DFT-r2SCAN gives Al2Zr3 in P4/mbm a Zr 4d projected DOS at the Fermi level (states/eV per Zr atom) of 1.31 and an Al 3p projected DOS at the Fermi level (states/eV per Al atom) of 0.22. DFT-r2SCAN gives BaBOF3 in P21/c a modulus of rigidity (G) of 31.6 GPa, an E-modulus of 79.4 GPa, a Poisson's ratio ν of 0.25, a ρ of 4.72 g/cm^3, an inverse volume compressibility of 46.2 GPa and an elastic anisotropy index Aᵁ of 1.6. DFT-r2SCAN gives Pd3Ti2 in Cmcm a lightness (L*) of 75, a colour parameter a* of -3, a b* coordinate in CIELAB colour space of 1 and a CIELAB chroma C* of 3. r²SCAN+U+rVV10 predicts that V2NiF12 in P-1 has an elastic modulus c45 of 3.6 GPa, an elastic modulus c46 of -1.2 GPa and an elastic modulus c56 of -4.7 GPa. DFT-r2SCAN gives Ni2EuB2C in I4/mmm a Eu 5d projected DOS at the Fermi level (states/eV per Eu atom) of 0.32, a Eu 4f projected DOS at the Fermi level (states/eV per Eu atom) of 1.37, a Ni 3d projected DOS at the Fermi level (states/eV per Ni atom) of 0.63, a B 2p projected DOS at the Fermi level (states/eV per B atom) of 0.17 and a C 2p projected DOS at the Fermi level (states/eV per C atom) of 0.11. r²SCAN+U gives RaNi3V2O8(OH)2 in R-3m a hole effective mass mh* in the (001) plane of 5.1 m₀. DFT-r2SCAN gives RhNi14Ge in Amm2 a per-atom electron population of the occupied Ni(3d) states of 8.8, an occupied Ni 3d band center relative to the Fermi level of -2.28 eV, a per-atom electron population of the occupied Rh(4d) states of 8.4, an occupied Rh 4d band center relative to the Fermi level of -3.32 eV, a per-atom electron population of the occupied Ge(4s) states of 1.5 and an occupied Ge 4s band center relative to the Fermi level of -10.14 eV. r²SCAN+rVV10 shifted to the HSE06 gap predicts that C8H20Br4N2Pb in P21/c has a RI at 589 nm (almost normal to the bc plane) of 1.84, a refractive index for 589 nm light polarised parallel to the b-axis of 1.88 and a refractive index n for 589 nm light polarised at 4° to the c axis of 1.89. DFT-r2SCAN gives Mn5Ta4Sc in P4/mmm a plasma frequency of 3.61 eV, an rms Fermi velocity ⟨v_F²⟩^(1/2) of 3.68 ×10⁵ m/s, a ρλ of 15.8 ×10⁻¹⁶ Ω m², a minimum plasma frequency of 1.81 eV, a maximum plasma energy ħω_p of 4.23 eV and a resistivity × MFP along the best axis of 11.6 ×10⁻¹⁶ Ω m². r²SCAN+U gives Ga2Mn4Ca5SrO16 in Pm an atomic volume of 12 A^3/atom. r²SCAN+U predicts that RuNiCaO6 in C2 has a ΔEf of -1.5 eV/atom. r²SCAN+rVV10 predicts that C2H8CdCl3N in P21/c has a m*h,b of 4.8 m₀ and an effective mass of holes in the c direction of 5.2 m₀. r²SCAN+rVV10 gives PtRuBa2P in P4/nmm an electronic density of states at the Fermi level N(EF) of 0.42 per eV per atom. DFT-r2SCAN predicts that NbTi2Si6 in C222 (remark: metallic, and in good metals electrons carry most of the heat) has a bulk-to-shear modulus ratio of 1.15, a compressional wave velocity of 8.68 km/s, a speed of sound (transverse waves) of 5.51 km/s, a mean sound velocity vm of 6.06 km/s, a Debye temperature θD of 745 K and a minimum lattice thermal conductivity of 1.9 W/m-K. r²SCAN+U predicts that FeMgO3 in Pnma has an electronic density of states at the Fermi level N(EF) of 0.13 per eV per atom. DFT-r2SCAN predicts that AlRhSc2 in P4/mmm has a B0 of 105 GPa. DFT-r2SCAN gives Ni7Ce2P4 in Pmn21 a per-atom electron population of the occupied Ce(5d) states of 2.6, an occupied Ce 5d band center relative to the Fermi level of -3.34 eV, a per-atom electron population of the occupied Ce(4f) states of 1.1, an occupied Ce 4f band center relative to the Fermi level of -0.70 eV, a per-atom electron population of the occupied Ni(3d) states of 8.8 and an occupied Ni 3d band center relative to the Fermi level of -2.28 eV. r²SCAN+U predicts that CuRuTeO6 in C2/c has a θCW of 32 K. DFT-r2SCAN gives In5Ga in Cmmm (remark: elastically unstable) a ρ of 7.12 g/cm^3. DFT-r2SCAN gives CuPd2Y2 in C2/m a width of the hyperbolic frequency range of 0.00 eV and an average interband dielectric loss factor ε″ over the 800–2500 nm band of 35. DFT-HSE06 gives C18H14N2O4 in P-1 a calculated bandgap of 4.0 eV. DFT-r2SCAN predicts that RhNbTa14 in Cmmm has a mean Bader basin volume V_Bader of Ta of 17.6 Å³, a mean Bader basin volume V_Bader of Nb of 16.4 Å³ and a mean Bader basin volume V_Bader of Rh of 20.6 Å³. DFT-r2SCAN gives ScTaCoRu in P4mm an Im ε_inter at ħω = 3 eV of 21 and an Im ε_inter at ħω = 5 eV of 14. r²SCAN+rVV10 gives Zr2HgBr4 in C2/m an electric field gradient Vzz at Zr of -2.16 ×10²¹ V/m², a ηQ(Zr) of 0.13, a modulus of the zirconium nuclear quadrupole coupling e²Qq/h of 9.21 MHz and a highest zero-field quadrupole resonance frequency of the Zr nuclei of 2.75 MHz. DFT-r2SCAN predicts that Ga4Ag2La3 in C2/m has an Im ε_inter at ħω = 3 eV of 12 and an Im ε_inter at ħω = 5 eV of 8.0. DFT-r2SCAN predicts that Pu3Pa2ThP6 in C2/m has a nearest-neighbour Pa–P distance of 2.81 Å, a nearest-neighbour Pu–P distance of 2.82 Å and a nearest-neighbour Th–P distance of 2.89 Å. DFT-r2SCAN gives ZnNi8Si2 in Immm an electric field gradient Vzz at Zn of 0.51 ×10²¹ V/m², a ηQ(Zn) of 0.76, a modulus of the zinc nuclear quadrupole coupling e²Qq/h of 1.51 MHz, a highest zero-field quadrupole resonance frequency of the Zn nuclei of 0.416 MHz, an electric field gradient Vzz at Si of -1.03 ×10²¹ V/m² and a ηQ(Si) of 0.54. DFT-r2SCAN predicts that Pt3MgSi in Cm has a maximum ρλ over the transport axes of 29.2 ×10⁻¹⁶ Ω m². r²SCAN+rVV10 shifted to the HSE06 gap gives Sm2NdK3S6 in C2/m (remark: 4f levels left out) a threshold energy for direct absorption of 1 per micrometer of 3.66 eV, a calculated absorption threshold measured from the band-gap energy of 0.53 eV, a threshold energy for direct absorption of 10 per micrometer of 3.77 eV, a direct absorption coefficient at 589 nm of 0.00 per μm and a limiting efficiency of a 0.5-micrometre-thick solar cell based on the direct absorption spectrum of 0.6 %. r²SCAN+rVV10 predicts that Cs2SHCl in P4/nmm has an in-plane electron effective mass m*ab of 0.84 m₀ and an effective electron mass in the c direction of 0.30 m₀. DFT-r2SCAN predicts that Al2Ga2YCa in P-3m1 has a wavelength of the reflectance dip of 470 nm and a reflectance R(λ_dip) of 35 %. r²SCAN+U predicts that NpFe2K2O6 in Cm has a mean Bader basin volume V_Bader of K of 18.7 Å³, a mean Bader basin volume V_Bader of Fe of 10.0 Å³, a mean Bader basin volume V_Bader of Np of 14.1 Å³ and a mean Bader basin volume V_Bader of O of 14.9 Å³.